With r²SCAN ΔSCF on HSE06 geometries, we obtain for a Hf atom (bonded to 6 O at 1.92 to 2.62 Å; 2.4 Å from the defect's centre; 1.3 Å into the orthorhombic Hf0.5Zr0.5O2 from the interface) at an O vacancy (charge -2; 3.0 Å into the orthorhombic Hf0.5Zr0.5O2 from the interface) in a stack of orthorhombic Hf0.5Zr0.5O2(100) on amorphous SiO2 (remark: atoms' shifts narrowly missed their lab check; one small model of the interface; the alloy is an ordered stand-in; the frozen core made Hf's shifts 21% too large in test molecules) a Hf 4f chemical shift relative to the same atom in the absence of the defect of -1.44 eV.
Calculations on the reaction Ru(Me-amd)2(CO)2* → Ru(CH3NC(CH3)NCH2)(Me-amd)(CO)2* + H* on Ru(0001) precovered with 12.6 Si per nm² (1.59 nm² cell, Me-amd: N,N'-dimethylacetamidinate) with harmonic transition-state theory on r²SCAN+rVV10//rev-vdW-DF2 (remark: the same calculation in rev-vdW-DF2 missed its lab check on clean surfaces' barriers; the surface itself rearranges; the layer rearranges into a higher form than its reference, and a lower one may exist; an adsorbed state may be short-lived; the layer has a lower arrangement that the search missed; the search may have missed a lower arrangement of the layer) yield a log10 of the backward rate constant in site⁻¹ s⁻¹ at 300 °C and unit coverages of -14.6.
Calculations on a C atom (bonded to 2 H, C and Al; C-C 1.54 Å, C-Al 1.98 Å) of intact adsorbed AlEt3 on bare m-ZrO2(-111) surface (surface coverage 0.75 nm⁻²) with HSE06 ΔSCF on r²SCAN+rVV10 geometries (remark: its lab check passed, but had no case like this) yield a C 1s core ionization energy (relative to the vacuum level of the surface with no adsorbate, calibrated using one experimental peak) of 288.03 eV.
Calculations on the etch step (*O)2SiF2 + HF(g) + H2O(g) → (*O)SiF3 + *OH + H2O(g) (HF breaking the Si-O back bond, with H2O as the proton's relay) on F-covered SiO2(0001) (α-quartz, 9.7 F/nm²) (1.44 nm² slab model) with r²SCAN+rVV10 (remark: this method missed its lab check on barriers; a barrierless path may exist; the saddle may be that of another motion) yield a ΔE‡ relative to the adsorbed reactants of 0.71 eV, a transition-state energy relative to the separated reactants of -0.16 eV and a backward activation energy E_a,b (adsorbed products as reference) of 0.56 eV.
Calculations on an In atom (bonded to 6 O; 2.72 Å from the defect) at two interstitial H from a split H2 (charge 0; as one H on metal and a hydroxyl; the metals nearest to either H are Zn at 1.6 Å, Zn at 1.9 Å, Ga at 2.3 Å, Zn at 2.5 Å and In at 2.7 Å) in amorphous indium gallium zinc oxide with an atomic ratio of In:Ga:Zn = 3:1:2 with LAK on r²SCAN geometries (remark: such values missed their lab check, which had only other elements; a learned potential made the glass; includes a lasting rearrangement of the glass) yield a QCC C_Q for In-115 of 228 MHz.
With one-shot HSE06 on r²SCAN+rVV10 orbitals and geometries, we obtain for a free-standing (101) slab of polar orthorhombic (Pca21) Hf0.5Zr0.5O2 with 8 cation layers (polar axis along c, alternating Hf and Zr planes, 1 NH3 adsorbed per 37 Å² surface cell on each side) (remark: not checked against measurements; it may have no barrier to the lower form; sensitive to the arrangement of H; only metastable; the k-mesh can miss a band edge) an electron affinity of the P+ face measured from the bulk E_C of 0.57 eV and an EA (bulk band edge, negative polar face) of 2.45 eV.
Calculations on a Ga atom (bonded to 4 O; 2.72 Å from the defect) at an O vacancy (charge +2; the missing O was bonded to 1 In and 2 Zn; nearest metals Zn at 2.0 Å, In at 2.2 Å, Zn at 2.4 Å, Ga at 2.7 Å and Ga at 2.7 Å) in amorphous InGaZnO4 with DFT-r2SCAN (remark: such values missed their lab check; a learned potential made the glass; the sign means little, as η is near 1) yield a nuclear quadrupole coupling constant C_Q of ⁷¹Ga of 14.9 MHz and a quadrupolar asymmetry parameter η_Q of 0.92.
Calculations on Ni on the Al site in Al7BN8 in No. 8 (ordered-alloy cell, site 4b, N coordination number 4, mean interatomic distance to these N atoms 1.90 Å) with DFT-r2SCAN yield a no. of unpaired electrons for defect charge +3 of 2, a no. of unpaired electrons for defect charge 0 of 3, a no. of unpaired electrons for defect charge -1 of 2, a no. of unpaired electrons for defect charge -2 of 1, a no. of unpaired electrons for defect charge -3 of 0.0 and a local magnetic moment on the Ni atom in charge state +3, within its PAW sphere of 1.28 μB.
Calculations on antimony at the Σ11 (332)[1-10] symmetric tilt boundary of body-centered cubic Mo (one impurity atom per 0.93 nm²) with DFT-PBEsol (remark: the same calculation in r2SCAN missed its lab check) yield a solute segregation energy to the lowest-energy site from a substitutional site in bulk Mo (negative if bound) of -0.83 eV.
With r²SCAN+rVV10, we obtain for the ligand transfer F* + Ga(CH3)3 → CH3* + GaF(CH3)2, which hands CH3 to a top Li atom (originally bonded to 5 F) on LiF(100) (1.18 nm² cell) (remark: the ligand ends on another atom) a product-state C-Li distance between the atoms intended to bond of 4.57 Å.
Calculations on ScBr3 + Al(C2H5)3 → Sc(C2H5)Br2 + Al(C2H5)2Br (gas-phase ligand exchange) with collision-limit rate theory on r²SCAN-D4//ωB97X-D3(BJ) (remark: not checked against measurements; no saddle was found, and the real rate may be far lower; the pair may be trapped as a complex) yield a log10 of an upper limit on the rate constant (cm³ molecule⁻¹ s⁻¹) at 100 °C in the high-pressure limit of -11.2, a log10 of an upper limit on the rate constant (cm³ molecule⁻¹ s⁻¹) at 200 °C in the high-pressure limit of -10.7, a log10 of an upper limit on the rate constant (cm³ molecule⁻¹ s⁻¹) at 300 °C in the high-pressure limit of -10.3 and a log10 of an upper limit on the rate constant (cm³ molecule⁻¹ s⁻¹) at 400 °C in the high-pressure limit of -10.1.
Calculations on the reaction 1/14 Mo5Si3(s) + SiH2I2(g) → 5/14 MoSi2(s) + 1/2 SiI4(g) + H2(g) with RPBE//rev-vdW-DF2 (remark: not checked against measurements) yield a ΔE_rxn (electronic) of -0.21 eV, a ΔG_rxn (200 °C, each gas at 1 bar) of -0.38 eV, a ΔG_rxn (300 °C, each gas at 1 bar) of -0.40 eV and a ΔG_rxn (400 °C, each gas at 1 bar) of -0.43 eV.
With rev-vdW-DF2, we obtain for CH3O on Rh(211) at an initial Cp coverage of 1.7 nm⁻² (lateral cell area: 1.78 nm²) (remark: this method missed its lab check on clean surfaces; the search may have missed a lower arrangement of the layer; the clean surface's cell may differ in width) a shift in adsorption energy vs. the clean surface (positive if weaker) of 0.05 eV.
Calculations on the complex formed by F on the O site and Al on the Hf site in HfO2 in No. 29 (charge -1, spin 1/2, on the O site with 3 Hf at a mean 2.10 Å, about C1 symmetry, nucleus: Hf with 7 O at 2.04 to 2.27 Å, 5.94 Å from the atom with the most spin) with DFT-HSE06 (remark: this charge is never the stable one; the electron may be partly the host's own) yield an atomic spin population (Voronoi partitioning) of 0.004 electrons and a d-projected spin magnetization within the atom's PAW sphere of 0.003 electrons.
With r²SCAN ΔSCF on r²SCAN+rVV10 geometries, we obtain for a C atom (in CH3; bonded to 3 H, and to Ge of the surface) of the adsorbed product of the step AlMe2(OiPr) → AlMe(OiPr)* + Me* on bare Ge(100) p(2×2) surface with tilted dimers (surface coverage 0.78 nm⁻²) (remark: its lab check passed, but had no case like this; the product may have lower forms) a C 1s core ionization energy (relative to the vacuum level of the surface with no adsorbate, calibrated using one experimental peak) of 288.63 eV.
Calculations on an O atom (bonded to 3 Ga; to 2 Ga and 1 Zn without the defect; 2.23 Å from the defect) at an O vacancy holding two H (charge 0; as two H on metals; the missing O was bonded to 3 Ga; nearest metals Ga at 1.7 Å, Ga at 1.9 Å, Ga at 2.1 Å, Zn at 2.9 Å and Ga at 3.0 Å) in amorphous Ga-Zn oxide (Ga:Zn = 5:1) with DFT-r2SCAN (remark: not checked against measurements; a learned potential made the glass; with the core hole its sign may differ) yield a ΔE_B(O 1s, initial state) with respect to the pristine-film O average of -0.02 eV and an initial-state chemical shift of the O 1s XPS binding energy from the same atom's defect-free value of 0.25 eV.